Compound  Symmetry  Theory  Calculated band gap [eV]
B2 RhGa  -  revTPSS  0.00
orthorhombic KCaBr₃  Pnma, no. 62  HSE  5.98